Simulation summary

At the harmonic transition-state theory on rev-vdW-DF2 level, the bond-breaking step SiF₄* → SiF₃* + F* on silicon-precovered molybdenum (321), 16.2 Si nm⁻² (supercell area of 1.11 nm²) (remark: this method missed its lab check on clean surfaces' barriers; the surface itself rearranges) shows a lg(k_rev/s⁻¹) at 300 °C, site-normalised, unit coverages of 0.0.

At the harmonic transition-state theory on RPBE//rev-vdW-DF2 level, the reaction Ti(CH3)CpCl2* → TiCpCl2* + CH3* on Al-terminated γ-TiAl(110) (remark: may include the slab's own magnetism; the barrier may be far too high, as the path may not begin at the reactant's lowest pose; DFT didn't follow the whole path) shows a lg(k_rev/s⁻¹) at 300 °C, site-normalised, unit coverages of 0.1.

At the harmonic transition-state theory on RPBE//rev-vdW-DF2 level, the H-transfer step from adsorbed RuHCl(CO)₃ to the Ru(0001) surface, RuHCl(CO)₃* → RuCl(CO)₃* + H* shows a lg(k_rev/s⁻¹) at 300 °C, site-normalised, unit coverages of 8.5.

At the harmonic transition-state theory on RPBE//rev-vdW-DF2 level, the reaction CH2NH2* → CH2* + NH2* on Si-terminated hexagonal MoSi2(10-11) shows a lg(k_rev/s⁻¹) at 300 °C, site-normalised, unit coverages of -5.8.

At the harmonic transition-state theory on rev-vdW-DF2 level, Nb(CO)₂* dissociation to Nb(CO)* + CO* on NbSi₂(101̄2)-Si (remark: this method missed its lab check on barriers; the surface itself rearranges; the barrier may be too low, as DFT didn't follow the whole path) shows a lg(k_rev/s⁻¹) at 300 °C, site-normalised, unit coverages of 7.0.

At the harmonic transition-state theory on r2SCAN+rVV10//rev-vdW-DF2 level, the reaction Al(CH3CH(CH2)CH3)2* + TiCpCl3* → Al(CH3CH(CH2)CH3)2Cl* + TiCpCl2* on Al-terminated Al3Ti(110) (remark: the same calculation in rev-vdW-DF2 missed its lab check on barriers; may include the slab's own magnetism; the program warned about an electronic state) shows a lg(k_rev/s⁻¹) at 300 °C, site-normalised, unit coverages of 3.9.

At the harmonic transition-state theory on rev-vdW-DF2 level, the reaction SiH3SiH2SiH2* → SiH3SiH2* + SiH2* on Si-terminated Mo5Si3(110) (remark: this method missed its lab check on barriers) shows a lg(k_rev/s⁻¹) at 300 °C, site-normalised, unit coverages of 3.5.

At the harmonic transition-state theory on rev-vdW-DF2 level, the reaction SiCl2N(C(CH3)(NCH3))(CH3)* → SiClN(C(CH3)(NCH3))(CH3)* + Cl* on Sc/Si-terminated ScSi(010) (axes c < a < b) (remark: this method missed its lab check on barriers; the program warned about an electronic state) shows a lg(k_rev/s⁻¹) at 300 °C, site-normalised, unit coverages of 1.5.

At the harmonic transition-state theory on optB88-vdW//rev-vdW-DF2 level, the reaction O3* → O2* + O* on Rh(111) precovered with 9.9 O per nm² (1.01 nm² cell) (remark: the same calculation in rev-vdW-DF2 missed its lab check on clean surfaces' barriers; the layer rearranges into a higher form than its reference, and a lower one may exist; the saddle has no imaginary mode on a rigid slab; the search may have missed a lower arrangement of the layer) shows a lg(k_rev/s⁻¹) at 300 °C, site-normalised, unit coverages of 0.8.

According to harmonic transition-state theory on RPBE//rev-vdW-DF2, the H-transfer step from adsorbed CH₂CNH to the Cu(111) surface, CH₂CNH* → CH₂CN* + H* has a lg(k_rev/s⁻¹) at 300 °C, site-normalised, unit coverages of 7.5 and a log10 of the reactive sticking coefficient at 300 °C of -9.0.

At the harmonic transition-state theory on optB88-vdW//rev-vdW-DF2 level, the reaction RuH(PF3)4* → RuH(PF3)3* + PF3* on Al-terminated RuAl(100) (remark: the same calculation in rev-vdW-DF2 missed its lab check on barriers; an adsorbate has partly split) shows a lg(k_rev/s⁻¹) at 300 °C, site-normalised, unit coverages of -14.7.

According to harmonic transition-state theory on RPBE//rev-vdW-DF2, the reaction H2O* + O* → 2 OH* on W(110) has a lg(k_rev/s⁻¹) at 300 °C, site-normalised, unit coverages of 10.6.